Crystal  Space group  Functional  Result
cubic RuUK2O6  Fm-3m  DFT (r2SCAN)  Ru–O nearest-neighbor distance 1.99 Å; U–O nearest-neighbor distance 2.09 Å; K–O nearest-neighbor distance 2.88 Å
tetragonal AgPt6Fe  P4/mmm  DFT (r2SCAN)  net spin moment 0.61 μB per atom
triclinic C9H24CoNP2S  P-1  r²SCAN+rVV10 shifted to the HSE06 gap  long-wavelength index of refraction 1.76; ε_inf 3.10; refractive index n (λ = 589 nm) 1.80; long-wavelength birefringence 0.134; birefringence value (Δn) at λ = 589 nm 0.152; V-number 30
cubic CoFr2F6  Fm-3m  r²SCAN+U  electron effective mass m_n* (density of states) 19 m₀; 300 K effective density of conduction-band states N_C 2.1e+21 per cm³; energy offset of the next same-spin conduction band 1.14 eV; energy separation to the opposite-spin conduction band minimum 0.47 eV; effective mass of a hole (m*_h) 4.7 m₀; effective hole mass for density of states calculations 4.3 m₀
orthorhombic Nb2HfB4  Immm  DFT (r2SCAN)  single-crystal elastic constant C11 573 GPa; single-crystal elastic constant C12 152 GPa; single-crystal elastic constant C13 96.0 GPa; single-crystal elastic constant C22 485 GPa; single-crystal elastic constant C23 139 GPa; single-crystal elastic constant C33 579 GPa
tetragonal NiThAs  I41md  DFT (r2SCAN)  PDOS(E_F) of thorium 6d orbitals per eV per atom of Th 1.04; PDOS(E_F) of thorium 5f orbitals per eV per atom of Th 0.20; PDOS(E_F) of nickel 3d orbitals per eV per atom of Ni 0.42; PDOS(E_F) of arsenic 4s orbitals per eV per atom of As 0.014; PDOS(E_F) of arsenic 4p orbitals per eV per atom of As 0.11
triclinic GaAg2YS4  P1  DFT (r2SCAN)  single-crystal elastic constant C45 2.9 GPa; single-crystal elastic constant C46 0.4 GPa; single-crystal elastic constant C56 -0.5 GPa
hexagonal Ni3Mn2Si  P63/mmc  DFT (r2SCAN)  DOS(E_F) 0.55 per eV per atom